Relaxed structures from a DFT study of these cases:
- a 2-atom Sn cluster on Mo(110), with half a layer of O in threefold hollows (2×1)
- a single Sn adatom on Mo(110), with half a layer of O in threefold hollows (2×1)
- a 3-atom Sn cluster on Mo(110), with half a layer of O in threefold hollows (2×1)
- a 4-atom Sn cluster on Mo(110), with half a layer of O in threefold hollows (2×1)
- a 5-atom Sn cluster on Mo(110), with half a layer of O in threefold hollows (2×1)
- a 6-atom Sn cluster on Mo(110), with half a layer of O in threefold hollows (2×1)

They can include metastable forms and reference structures, such as a clean host or a free molecule. Learned potentials proposed many of the starting structures, and made any amorphous part.

A slab (Mo64O8Sn3), relaxed in PBEsol with the first 32 atoms held:
75
Lattice="10.8912 0 0 -3.6304 10.2683 0 0 0 26.3" pbc="T T F"
Mo 0.908 1.284 2
Mo 3.63 1.284 2
Mo 6.353 1.284 2
Mo 9.076 1.284 2
Mo 0 3.851 2
Mo 2.723 3.851 2
Mo 5.446 3.851 2
Mo 8.168 3.851 2
Mo -0.908 6.418 2
Mo 1.815 6.418 2
Mo 4.538 6.418 2
Mo 7.261 6.418 2
Mo -1.815 8.985 2
Mo 0.908 8.985 2
Mo 3.63 8.985 2
Mo 6.353 8.985 2
Mo 0 0 4.223
Mo 2.723 0 4.223
Mo 5.446 0 4.223
Mo 8.168 0 4.223
Mo -0.908 2.567 4.223
Mo 1.815 2.567 4.223
Mo 4.538 2.567 4.223
Mo 7.261 2.567 4.223
Mo -1.815 5.134 4.223
Mo 0.908 5.134 4.223
Mo 3.63 5.134 4.223
Mo 6.353 5.134 4.223
Mo -2.723 7.701 4.223
Mo 0 7.701 4.223
Mo 2.723 7.701 4.223
Mo 5.446 7.701 4.223
Mo 3.612 1.293 6.423
Mo 9.058 1.301 6.398
Mo 2.708 3.863 6.422
Mo 5.457 3.875 6.43
Mo 8.154 3.871 6.394
Mo -0.918 6.417 6.44
Mo 1.796 6.433 6.43
Mo 7.24 6.435 6.385
Mo -1.82 8.985 6.44
Mo 0.893 8.999 6.435
Mo 6.33 8.992 6.388
Mo 0.908 1.285 6.456
Mo 6.351 1.313 6.452
Mo 0.001 3.851 6.458
Mo 4.513 6.433 6.467
Mo 3.61 8.999 6.481
Mo 5.367 0.125 8.641
Mo 10.78 0.087 8.56
Mo 7.265 2.538 8.622
Mo 4.439 2.659 8.626
Mo 9.891 2.661 8.574
Mo 6.356 5.097 8.616
Mo 3.529 5.227 8.602
Mo 8.978 5.225 8.557
Mo 5.458 7.668 8.634
Mo 8.052 7.786 8.552
Mo 4.556 10.234 8.635
Mo 1.826 2.532 8.684
Mo 0.918 5.099 8.663
Mo -0.038 7.644 8.658
Mo 2.636 7.788 8.69
Mo -0.927 10.214 8.687
O 1.23 0.88 9.787
O 6.912 0.94 9.811
O 0.404 3.465 9.778
O 5.946 3.516 9.789
O -0.522 5.978 9.783
O 4.961 6.038 9.762
O -1.503 8.545 9.796
O 4.137 8.604 9.811
Sn 3.941 1.393 11.007
Sn 1.197 8.78 10.975
Sn 0.619 10.149 13.35

A slab (Mo64O8Sn4), relaxed in r2SCAN+rVV10 with the first 32 atoms held:
76
Lattice="10.8912 0 0 -3.6304 10.2683 0 0 0 26.3" pbc="T T F"
Mo 0.908 1.284 2
Mo 3.63 1.284 2
Mo 6.353 1.284 2
Mo 9.076 1.284 2
Mo 0 3.851 2
Mo 2.723 3.851 2
Mo 5.446 3.851 2
Mo 8.168 3.851 2
Mo -0.908 6.418 2
Mo 1.815 6.418 2
Mo 4.538 6.418 2
Mo 7.261 6.418 2
Mo -1.815 8.985 2
Mo 0.908 8.985 2
Mo 3.63 8.985 2
Mo 6.353 8.985 2
Mo 0 0 4.223
Mo 2.723 0 4.223
Mo 5.446 0 4.223
Mo 8.168 0 4.223
Mo -0.908 2.567 4.223
Mo 1.815 2.567 4.223
Mo 4.538 2.567 4.223
Mo 7.261 2.567 4.223
Mo -1.815 5.134 4.223
Mo 0.908 5.134 4.223
Mo 3.63 5.134 4.223
Mo 6.353 5.134 4.223
Mo -2.723 7.701 4.223
Mo 0 7.701 4.223
Mo 2.723 7.701 4.223
Mo 5.446 7.701 4.223
Mo 3.609 1.296 6.447
Mo 9.061 1.295 6.422
Mo 2.709 3.866 6.447
Mo 8.166 3.876 6.426
Mo 1.806 6.43 6.443
Mo 7.253 6.443 6.42
Mo 0.897 8.999 6.431
Mo 6.338 9.009 6.426
Mo 0.89 1.295 6.483
Mo 6.346 1.291 6.459
Mo -0.006 3.859 6.506
Mo 5.438 3.87 6.461
Mo -0.886 6.436 6.472
Mo 4.543 6.439 6.466
Mo -1.821 8.992 6.484
Mo 3.619 8.997 6.495
Mo 5.316 0.049 8.646
Mo 10.759 0.111 8.611
Mo 7.252 2.459 8.632
Mo 8.066 7.775 8.628
Mo 1.799 2.518 8.745
Mo 4.419 2.644 8.661
Mo 9.843 2.644 8.717
Mo 0.911 5.096 8.73
Mo 6.349 5.107 8.652
Mo 3.515 5.223 8.68
Mo 8.949 5.232 8.67
Mo 0.015 7.644 8.694
Mo 5.466 7.651 8.684
Mo 2.621 7.765 8.656
Mo -0.906 10.219 8.723
Mo 4.56 10.213 8.718
O 1.277 0.841 9.85
O -1.438 8.572 9.821
O 4.023 8.582 9.827
O 6.812 0.869 9.916
O 0.347 3.458 9.876
O 6.047 3.488 9.891
O -0.453 6.061 9.864
O 5.027 6.065 9.851
Sn 7.905 4.013 11.043
Sn 3.196 3.723 11.055
Sn 4.769 0.994 11.179
Sn 5.476 3.238 12.924

A slab (Mo64O8Sn4), relaxed in r2SCAN+rVV10 with the first 32 atoms held:
76
Lattice="10.8912 0 0 -3.6304 10.2683 0 0 0 26.3" pbc="T T F"
Mo 0.908 1.284 2
Mo 3.63 1.284 2
Mo 6.353 1.284 2
Mo 9.076 1.284 2
Mo 0 3.851 2
Mo 2.723 3.851 2
Mo 5.446 3.851 2
Mo 8.168 3.851 2
Mo -0.908 6.418 2
Mo 1.815 6.418 2
Mo 4.538 6.418 2
Mo 7.261 6.418 2
Mo -1.815 8.985 2
Mo 0.908 8.985 2
Mo 3.63 8.985 2
Mo 6.353 8.985 2
Mo 0 0 4.223
Mo 2.723 0 4.223
Mo 5.446 0 4.223
Mo 8.168 0 4.223
Mo -0.908 2.567 4.223
Mo 1.815 2.567 4.223
Mo 4.538 2.567 4.223
Mo 7.261 2.567 4.223
Mo -1.815 5.134 4.223
Mo 0.908 5.134 4.223
Mo 3.63 5.134 4.223
Mo 6.353 5.134 4.223
Mo -2.723 7.701 4.223
Mo 0 7.701 4.223
Mo 2.723 7.701 4.223
Mo 5.446 7.701 4.223
Mo 3.62 1.301 6.449
Mo 9.058 1.296 6.407
Mo 8.144 3.857 6.397
Mo 7.249 6.438 6.417
Mo 0.898 8.998 6.443
Mo 6.347 9.01 6.405
Mo 0.899 1.29 6.462
Mo 6.35 1.302 6.472
Mo -0.009 3.847 6.464
Mo 2.699 3.874 6.465
Mo 5.428 3.872 6.502
Mo -0.911 6.413 6.456
Mo 1.812 6.429 6.463
Mo 4.535 6.445 6.478
Mo -1.818 8.981 6.476
Mo 3.626 9.003 6.487
Mo 10.807 0.074 8.609
Mo 9.868 2.647 8.6
Mo 8.945 5.188 8.576
Mo 5.494 7.686 8.616
Mo 8.072 7.831 8.634
Mo 5.346 0.068 8.674
Mo 1.79 2.498 8.704
Mo 7.272 2.509 8.67
Mo 4.44 2.671 8.703
Mo 6.387 5.091 8.682
Mo 3.531 5.26 8.709
Mo -0.015 7.62 8.664
Mo 2.597 7.804 8.745
Mo 4.544 10.228 8.66
Mo -0.891 10.257 8.683
Mo 0.906 5.073 8.77
O 1.302 0.844 9.837
O 6.826 0.907 9.844
O 5.936 3.468 9.845
O -0.65 5.987 9.81
O 0.304 3.395 9.861
O 5.126 6.073 9.949
O -1.317 8.594 9.932
O 4.211 8.611 9.964
Sn 2.971 3.683 11.05
Sn 0.572 9.175 11.122
Sn 1.855 6.362 11.247
Sn 4.671 7.325 11.641

A slab (Mo64O8Sn4), relaxed in r2SCAN+rVV10 with the first 32 atoms held:
76
Lattice="10.8912 0 0 -3.6304 10.2683 0 0 0 26.3" pbc="T T F"
Mo 0.908 1.284 2
Mo 3.63 1.284 2
Mo 6.353 1.284 2
Mo 9.076 1.284 2
Mo 0 3.851 2
Mo 2.723 3.851 2
Mo 5.446 3.851 2
Mo 8.168 3.851 2
Mo -0.908 6.418 2
Mo 1.815 6.418 2
Mo 4.538 6.418 2
Mo 7.261 6.418 2
Mo -1.815 8.985 2
Mo 0.908 8.985 2
Mo 3.63 8.985 2
Mo 6.353 8.985 2
Mo 0 0 4.223
Mo 2.723 0 4.223
Mo 5.446 0 4.223
Mo 8.168 0 4.223
Mo -0.908 2.567 4.223
Mo 1.815 2.567 4.223
Mo 4.538 2.567 4.223
Mo 7.261 2.567 4.223
Mo -1.815 5.134 4.223
Mo 0.908 5.134 4.223
Mo 3.63 5.134 4.223
Mo 6.353 5.134 4.223
Mo -2.723 7.701 4.223
Mo 0 7.701 4.223
Mo 2.723 7.701 4.223
Mo 5.446 7.701 4.223
Mo 3.616 1.292 6.433
Mo 9.055 1.3 6.44
Mo 2.714 3.865 6.428
Mo 8.16 3.871 6.437
Mo 1.81 6.444 6.426
Mo 7.25 6.432 6.426
Mo 0.894 9.009 6.437
Mo 6.328 9.001 6.413
Mo 0.889 1.281 6.462
Mo 6.329 1.295 6.498
Mo 0.005 3.859 6.477
Mo 5.454 3.864 6.487
Mo -0.89 6.436 6.454
Mo 4.554 6.436 6.458
Mo -1.834 8.978 6.455
Mo 3.612 9.002 6.494
Mo 10.748 0.062 8.595
Mo 1.792 2.49 8.649
Mo 3.542 5.213 8.637
Mo 2.625 7.795 8.634
Mo 8.054 7.777 8.608
Mo 5.304 0.103 8.684
Mo 7.274 2.541 8.673
Mo 4.387 2.667 8.711
Mo 9.881 2.685 8.713
Mo 0.926 5.106 8.667
Mo 6.38 5.099 8.729
Mo 8.999 5.212 8.65
Mo 5.451 7.637 8.682
Mo 0.018 7.662 8.674
Mo -0.928 10.196 8.68
Mo 4.559 10.242 8.708
O 1.211 0.842 9.822
O -0.401 6.074 9.835
O -1.444 8.54 9.806
O 4.051 8.604 9.813
O 5.007 6.05 9.86
O 6.81 0.856 9.966
O 5.881 3.426 9.983
O 0.602 3.484 9.977
Sn 8.618 3.881 11.049
Sn 2.511 4.028 11.114
Sn 3.469 1.142 11.169
Sn 6.284 2.101 11.649

A slab (Mo64O8Sn4), relaxed in r2SCAN+rVV10 with the first 32 atoms held:
76
Lattice="10.8912 0 0 -3.6304 10.2683 0 0 0 26.3" pbc="T T F"
Mo 0.908 1.284 2
Mo 3.63 1.284 2
Mo 6.353 1.284 2
Mo 9.076 1.284 2
Mo 0 3.851 2
Mo 2.723 3.851 2
Mo 5.446 3.851 2
Mo 8.168 3.851 2
Mo -0.908 6.418 2
Mo 1.815 6.418 2
Mo 4.538 6.418 2
Mo 7.261 6.418 2
Mo -1.815 8.985 2
Mo 0.908 8.985 2
Mo 3.63 8.985 2
Mo 6.353 8.985 2
Mo 0 0 4.223
Mo 2.723 0 4.223
Mo 5.446 0 4.223
Mo 8.168 0 4.223
Mo -0.908 2.567 4.223
Mo 1.815 2.567 4.223
Mo 4.538 2.567 4.223
Mo 7.261 2.567 4.223
Mo -1.815 5.134 4.223
Mo 0.908 5.134 4.223
Mo 3.63 5.134 4.223
Mo 6.353 5.134 4.223
Mo -2.723 7.701 4.223
Mo 0 7.701 4.223
Mo 2.723 7.701 4.223
Mo 5.446 7.701 4.223
Mo 3.615 1.302 6.412
Mo 9.067 1.3 6.443
Mo 2.712 3.87 6.415
Mo 8.156 3.863 6.439
Mo 1.797 6.433 6.4
Mo 0.883 8.997 6.399
Mo 0.908 1.308 6.482
Mo 6.364 1.293 6.466
Mo 5.445 3.85 6.48
Mo 0.012 3.874 6.453
Mo -0.93 6.432 6.488
Mo 4.528 6.421 6.472
Mo 7.247 6.428 6.452
Mo -1.837 8.995 6.501
Mo 3.637 8.988 6.456
Mo 6.345 8.989 6.454
Mo 5.3 0.075 8.586
Mo 4.446 2.644 8.62
Mo 3.525 5.214 8.6
Mo 8.968 5.199 8.642
Mo 2.574 7.778 8.582
Mo 10.818 0.102 8.713
Mo 1.833 2.532 8.667
Mo 7.279 2.501 8.732
Mo 9.88 2.642 8.677
Mo 0.924 5.091 8.657
Mo 6.381 5.08 8.718
Mo 5.418 7.628 8.699
Mo 0.018 7.652 8.671
Mo -0.883 10.226 8.681
Mo 4.532 10.215 8.678
Mo 8.062 7.799 8.766
O 5.857 3.446 9.832
O 0.511 3.525 9.832
O -0.51 6.022 9.802
O 4.922 5.97 9.823
O 6.703 0.798 9.94
O 1.484 0.947 9.87
O 3.949 8.518 9.918
O -1.285 8.601 9.861
Sn 6.612 8.803 11.046
Sn 9.382 1.42 11.055
Sn 2.585 9.433 11.351
Sn 5.059 9.947 13.213

A slab (Mo64O8Sn4), relaxed in r2SCAN+rVV10 with the first 32 atoms held:
76
Lattice="10.8912 0 0 -3.6304 10.2683 0 0 0 26.3" pbc="T T F"
Mo 0.908 1.284 2
Mo 3.63 1.284 2
Mo 6.353 1.284 2
Mo 9.076 1.284 2
Mo 0 3.851 2
Mo 2.723 3.851 2
Mo 5.446 3.851 2
Mo 8.168 3.851 2
Mo -0.908 6.418 2
Mo 1.815 6.418 2
Mo 4.538 6.418 2
Mo 7.261 6.418 2
Mo -1.815 8.985 2
Mo 0.908 8.985 2
Mo 3.63 8.985 2
Mo 6.353 8.985 2
Mo 0 0 4.223
Mo 2.723 0 4.223
Mo 5.446 0 4.223
Mo 8.168 0 4.223
Mo -0.908 2.567 4.223
Mo 1.815 2.567 4.223
Mo 4.538 2.567 4.223
Mo 7.261 2.567 4.223
Mo -1.815 5.134 4.223
Mo 0.908 5.134 4.223
Mo 3.63 5.134 4.223
Mo 6.353 5.134 4.223
Mo -2.723 7.701 4.223
Mo 0 7.701 4.223
Mo 2.723 7.701 4.223
Mo 5.446 7.701 4.223
Mo 9.057 1.286 6.411
Mo 8.155 3.867 6.42
Mo 1.805 6.43 6.439
Mo 7.252 6.435 6.41
Mo 0.89 9.012 6.449
Mo 6.336 8.998 6.404
Mo 0.897 1.29 6.473
Mo 3.607 1.299 6.466
Mo 6.327 1.295 6.491
Mo -0.001 3.859 6.482
Mo 2.713 3.865 6.45
Mo 5.448 3.867 6.477
Mo -0.885 6.436 6.453
Mo 4.552 6.434 6.462
Mo -1.83 8.986 6.462
Mo 3.611 8.991 6.484
Mo 10.766 0.07 8.588
Mo 8.997 5.253 8.618
Mo 2.632 7.782 8.644
Mo 8.077 7.786 8.601
Mo 5.347 0.101 8.693
Mo 1.782 2.505 8.726
Mo 7.277 2.492 8.653
Mo 9.855 2.648 8.663
Mo 4.434 2.693 8.705
Mo 0.944 5.103 8.727
Mo 6.386 5.128 8.682
Mo 3.549 5.234 8.661
Mo 5.46 7.64 8.672
Mo 0.025 7.669 8.689
Mo -0.918 10.227 8.741
Mo 4.557 10.223 8.68
O 1.183 0.841 9.838
O -0.418 6.073 9.847
O -1.443 8.543 9.82
O 4.046 8.596 9.809
O 6.829 0.87 9.852
O 0.338 3.441 9.861
O 6.026 3.483 9.933
O 5.043 6.062 9.871
Sn 8.405 3.936 10.993
Sn 3.852 1.08 11.103
Sn 2.807 3.952 11.086
Sn 5.527 3.324 12.05

A slab (Mo64O8Sn4), relaxed in RPBE with the first 32 atoms held:
76
Lattice="10.8912 0 0 -3.6304 10.2683 0 0 0 26.3" pbc="T T F"
Mo 0.908 1.284 2
Mo 3.63 1.284 2
Mo 6.353 1.284 2
Mo 9.076 1.284 2
Mo 0 3.851 2
Mo 2.723 3.851 2
Mo 5.446 3.851 2
Mo 8.168 3.851 2
Mo -0.908 6.418 2
Mo 1.815 6.418 2
Mo 4.538 6.418 2
Mo 7.261 6.418 2
Mo -1.815 8.985 2
Mo 0.908 8.985 2
Mo 3.63 8.985 2
Mo 6.353 8.985 2
Mo 0 0 4.223
Mo 2.723 0 4.223
Mo 5.446 0 4.223
Mo 8.168 0 4.223
Mo -0.908 2.567 4.223
Mo 1.815 2.567 4.223
Mo 4.538 2.567 4.223
Mo 7.261 2.567 4.223
Mo -1.815 5.134 4.223
Mo 0.908 5.134 4.223
Mo 3.63 5.134 4.223
Mo 6.353 5.134 4.223
Mo -2.723 7.701 4.223
Mo 0 7.701 4.223
Mo 2.723 7.701 4.223
Mo 5.446 7.701 4.223
Mo 9.056 1.297 6.445
Mo 8.142 3.859 6.434
Mo 6.342 9.009 6.444
Mo 0.902 1.29 6.503
Mo 3.618 1.3 6.493
Mo 6.35 1.299 6.514
Mo -0.004 3.849 6.509
Mo 2.698 3.876 6.51
Mo 5.428 3.869 6.546
Mo -0.907 6.415 6.501
Mo 1.81 6.429 6.512
Mo 4.533 6.439 6.524
Mo 7.243 6.439 6.455
Mo -1.816 8.98 6.516
Mo 0.896 8.996 6.488
Mo 3.626 8.998 6.53
Mo 8.945 5.198 8.643
Mo 10.803 0.084 8.676
Mo 7.266 2.511 8.741
Mo 9.867 2.655 8.669
Mo 5.487 7.685 8.702
Mo 8.067 7.836 8.7
Mo 4.537 10.228 8.735
Mo 5.347 0.071 8.75
Mo 1.783 2.503 8.784
Mo 4.439 2.673 8.782
Mo 6.382 5.091 8.757
Mo 3.533 5.259 8.801
Mo -0.019 7.627 8.758
Mo 2.602 7.805 8.835
Mo -0.899 10.257 8.768
Mo 0.901 5.079 8.861
O 1.297 0.844 9.95
O -0.658 5.978 9.93
O 6.837 0.912 9.955
O 0.297 3.388 9.978
O 5.948 3.465 9.957
O -1.336 8.589 10.047
O 5.146 6.068 10.069
O 4.229 8.624 10.087
Sn 2.981 3.65 11.209
Sn 0.567 9.224 11.276
Sn 1.857 6.373 11.428
Sn 4.736 7.341 11.822

A slab (Mo64O8Sn4), relaxed in PBEsol with the first 32 atoms held:
76
Lattice="10.8912 0 0 -3.6304 10.2683 0 0 0 26.3" pbc="T T F"
Mo 0.908 1.284 2
Mo 3.63 1.284 2
Mo 6.353 1.284 2
Mo 9.076 1.284 2
Mo 0 3.851 2
Mo 2.723 3.851 2
Mo 5.446 3.851 2
Mo 8.168 3.851 2
Mo -0.908 6.418 2
Mo 1.815 6.418 2
Mo 4.538 6.418 2
Mo 7.261 6.418 2
Mo -1.815 8.985 2
Mo 0.908 8.985 2
Mo 3.63 8.985 2
Mo 6.353 8.985 2
Mo 0 0 4.223
Mo 2.723 0 4.223
Mo 5.446 0 4.223
Mo 8.168 0 4.223
Mo -0.908 2.567 4.223
Mo 1.815 2.567 4.223
Mo 4.538 2.567 4.223
Mo 7.261 2.567 4.223
Mo -1.815 5.134 4.223
Mo 0.908 5.134 4.223
Mo 3.63 5.134 4.223
Mo 6.353 5.134 4.223
Mo -2.723 7.701 4.223
Mo 0 7.701 4.223
Mo 2.723 7.701 4.223
Mo 5.446 7.701 4.223
Mo 0.897 1.289 6.438
Mo 3.617 1.3 6.431
Mo 6.348 1.302 6.447
Mo 9.056 1.296 6.388
Mo -0.007 3.848 6.443
Mo 2.697 3.873 6.444
Mo 8.143 3.858 6.379
Mo -0.912 6.413 6.432
Mo 1.808 6.429 6.443
Mo 4.532 6.444 6.449
Mo 7.245 6.44 6.398
Mo 0.896 8.998 6.424
Mo 6.345 9.01 6.387
Mo 5.426 3.873 6.474
Mo -1.817 8.98 6.453
Mo 3.625 9.001 6.46
Mo 8.952 5.203 8.533
Mo 5.356 0.079 8.632
Mo 10.807 0.087 8.565
Mo 7.266 2.515 8.622
Mo 9.874 2.657 8.56
Mo 6.378 5.094 8.632
Mo -0.023 7.62 8.627
Mo 5.488 7.69 8.578
Mo 8.077 7.838 8.594
Mo 4.534 10.23 8.613
Mo -0.9 10.256 8.644
Mo 1.782 2.5 8.665
Mo 4.451 2.678 8.655
Mo 0.9 5.074 8.728
Mo 3.545 5.271 8.654
Mo 2.609 7.816 8.703
O 1.309 0.845 9.794
O 6.839 0.913 9.796
O 0.31 3.393 9.82
O 5.943 3.469 9.795
O -0.632 5.982 9.775
O 5.122 6.057 9.894
O -1.338 8.592 9.877
O 4.21 8.619 9.913
Sn 2.988 3.694 10.968
Sn 0.626 9.171 11.038
Sn 1.843 6.361 11.177
Sn 4.661 7.31 11.596

A slab (Mo64O8Sn4), relaxed in RPBE with the first 32 atoms held:
76
Lattice="10.8912 0 0 -3.6304 10.2683 0 0 0 26.3" pbc="T T F"
Mo 0.908 1.284 2
Mo 3.63 1.284 2
Mo 6.353 1.284 2
Mo 9.076 1.284 2
Mo 0 3.851 2
Mo 2.723 3.851 2
Mo 5.446 3.851 2
Mo 8.168 3.851 2
Mo -0.908 6.418 2
Mo 1.815 6.418 2
Mo 4.538 6.418 2
Mo 7.261 6.418 2
Mo -1.815 8.985 2
Mo 0.908 8.985 2
Mo 3.63 8.985 2
Mo 6.353 8.985 2
Mo 0 0 4.223
Mo 2.723 0 4.223
Mo 5.446 0 4.223
Mo 8.168 0 4.223
Mo -0.908 2.567 4.223
Mo 1.815 2.567 4.223
Mo 4.538 2.567 4.223
Mo 7.261 2.567 4.223
Mo -1.815 5.134 4.223
Mo 0.908 5.134 4.223
Mo 3.63 5.134 4.223
Mo 6.353 5.134 4.223
Mo -2.723 7.701 4.223
Mo 0 7.701 4.223
Mo 2.723 7.701 4.223
Mo 5.446 7.701 4.223
Mo 1.794 6.435 6.439
Mo 0.881 8.998 6.442
Mo 0.906 1.303 6.528
Mo 3.612 1.302 6.452
Mo 6.363 1.29 6.509
Mo 9.066 1.299 6.491
Mo 5.446 3.849 6.522
Mo 0.01 3.868 6.497
Mo 2.708 3.871 6.453
Mo 8.155 3.863 6.48
Mo -0.931 6.432 6.533
Mo 4.529 6.423 6.516
Mo 7.244 6.429 6.493
Mo -1.837 8.993 6.549
Mo 3.638 8.988 6.502
Mo 6.342 8.99 6.502
Mo 5.304 0.08 8.666
Mo 1.825 2.533 8.743
Mo 4.441 2.653 8.69
Mo 0.915 5.092 8.733
Mo 3.523 5.222 8.669
Mo 8.966 5.204 8.714
Mo 2.574 7.786 8.659
Mo 10.811 0.101 8.805
Mo 7.268 2.508 8.807
Mo 9.877 2.641 8.764
Mo 6.37 5.087 8.793
Mo 5.411 7.637 8.781
Mo 0.01 7.656 8.754
Mo 8.06 7.802 8.844
Mo -0.889 10.231 8.761
Mo 4.524 10.221 8.769
O 5.856 3.449 9.943
O -0.508 6.021 9.915
O 4.917 5.971 9.936
O 1.496 0.954 9.993
O 0.527 3.531 9.952
O 3.945 8.514 10.039
O -1.281 8.603 9.983
O 6.7 0.813 10.06
Sn 9.402 1.466 11.225
Sn 6.634 8.783 11.21
Sn 2.56 9.433 11.539
Sn 5.121 9.971 13.457

A slab (Mo64O8Sn4), relaxed in PBEsol with the first 32 atoms held:
76
Lattice="10.8912 0 0 -3.6304 10.2683 0 0 0 26.3" pbc="T T F"
Mo 0.908 1.284 2
Mo 3.63 1.284 2
Mo 6.353 1.284 2
Mo 9.076 1.284 2
Mo 0 3.851 2
Mo 2.723 3.851 2
Mo 5.446 3.851 2
Mo 8.168 3.851 2
Mo -0.908 6.418 2
Mo 1.815 6.418 2
Mo 4.538 6.418 2
Mo 7.261 6.418 2
Mo -1.815 8.985 2
Mo 0.908 8.985 2
Mo 3.63 8.985 2
Mo 6.353 8.985 2
Mo 0 0 4.223
Mo 2.723 0 4.223
Mo 5.446 0 4.223
Mo 8.168 0 4.223
Mo -0.908 2.567 4.223
Mo 1.815 2.567 4.223
Mo 4.538 2.567 4.223
Mo 7.261 2.567 4.223
Mo -1.815 5.134 4.223
Mo 0.908 5.134 4.223
Mo 3.63 5.134 4.223
Mo 6.353 5.134 4.223
Mo -2.723 7.701 4.223
Mo 0 7.701 4.223
Mo 2.723 7.701 4.223
Mo 5.446 7.701 4.223
Mo 3.614 1.302 6.396
Mo 6.362 1.292 6.444
Mo 9.067 1.301 6.422
Mo 0.01 3.874 6.428
Mo 2.711 3.87 6.397
Mo 8.156 3.865 6.419
Mo 1.794 6.432 6.382
Mo 4.523 6.421 6.447
Mo 7.244 6.429 6.431
Mo 0.882 8.997 6.383
Mo 3.634 8.988 6.431
Mo 6.343 8.99 6.434
Mo 0.906 1.309 6.456
Mo 5.442 3.85 6.457
Mo -0.934 6.434 6.466
Mo -1.838 8.995 6.478
Mo 2.581 7.786 8.544
Mo 5.305 0.081 8.554
Mo 1.822 2.538 8.622
Mo 4.45 2.655 8.579
Mo 9.887 2.656 8.632
Mo 0.914 5.097 8.611
Mo 3.531 5.223 8.558
Mo 8.975 5.212 8.603
Mo 0.01 7.658 8.63
Mo -0.893 10.231 8.639
Mo 4.524 10.22 8.631
Mo 10.827 0.113 8.665
Mo 7.269 2.509 8.683
Mo 6.372 5.087 8.668
Mo 5.407 7.632 8.651
Mo 8.071 7.809 8.715
O 1.479 0.948 9.824
O 0.516 3.526 9.787
O 5.864 3.452 9.785
O -0.495 6.025 9.76
O 4.935 5.971 9.78
O -1.288 8.6 9.82
O 6.716 0.818 9.885
O 3.967 8.521 9.867
Sn 9.372 1.417 10.982
Sn 6.611 8.794 10.97
Sn 2.569 9.431 11.294
Sn 5.046 9.935 13.13

A slab (Mo64O8Sn5), relaxed in r2SCAN+rVV10 with the first 32 atoms held:
77
Lattice="10.8912 0 0 -3.6304 10.2683 0 0 0 26.3" pbc="T T F"
Mo 0.908 1.284 2
Mo 3.63 1.284 2
Mo 6.353 1.284 2
Mo 9.076 1.284 2
Mo 0 3.851 2
Mo 2.723 3.851 2
Mo 5.446 3.851 2
Mo 8.168 3.851 2
Mo -0.908 6.418 2
Mo 1.815 6.418 2
Mo 4.538 6.418 2
Mo 7.261 6.418 2
Mo -1.815 8.985 2
Mo 0.908 8.985 2
Mo 3.63 8.985 2
Mo 6.353 8.985 2
Mo 0 0 4.223
Mo 2.723 0 4.223
Mo 5.446 0 4.223
Mo 8.168 0 4.223
Mo -0.908 2.567 4.223
Mo 1.815 2.567 4.223
Mo 4.538 2.567 4.223
Mo 7.261 2.567 4.223
Mo -1.815 5.134 4.223
Mo 0.908 5.134 4.223
Mo 3.63 5.134 4.223
Mo 6.353 5.134 4.223
Mo -2.723 7.701 4.223
Mo 0 7.701 4.223
Mo 2.723 7.701 4.223
Mo 5.446 7.701 4.223
Mo 3.619 1.299 6.418
Mo 9.058 1.303 6.436
Mo 2.712 3.857 6.415
Mo 5.457 3.868 6.442
Mo 8.166 3.868 6.434
Mo 1.81 6.44 6.429
Mo 7.252 6.439 6.445
Mo -1.81 8.993 6.448
Mo 0.894 9.008 6.434
Mo 6.335 8.988 6.433
Mo 0.893 1.285 6.469
Mo 6.35 1.302 6.467
Mo -0.001 3.857 6.481
Mo -0.915 6.429 6.463
Mo 4.521 6.43 6.488
Mo 3.617 9.003 6.507
Mo 10.764 0.076 8.611
Mo 4.413 2.659 8.619
Mo 6.296 5.051 8.648
Mo 3.524 5.213 8.622
Mo -0.026 7.624 8.622
Mo 5.327 0.102 8.678
Mo 1.854 2.519 8.688
Mo 7.27 2.542 8.674
Mo 9.898 2.657 8.685
Mo 0.94 5.087 8.664
Mo 8.974 5.225 8.695
Mo 5.469 7.673 8.716
Mo 2.605 7.821 8.697
Mo 8.066 7.788 8.67
Mo -0.934 10.185 8.677
Mo 4.558 10.238 8.704
O 1.251 0.839 9.833
O 0.531 3.467 9.846
O -0.376 6.015 9.844
O 4.912 6.023 9.84
O 5.843 3.422 9.949
O 4.087 8.6 9.854
O 6.845 0.881 9.972
O -1.3 8.572 9.959
Sn 7.446 6.351 11.039
Sn 0.674 8.953 11.095
Sn 3.42 1.532 11.185
Sn 8.882 3.689 11.216
Sn 6.35 2.166 11.639
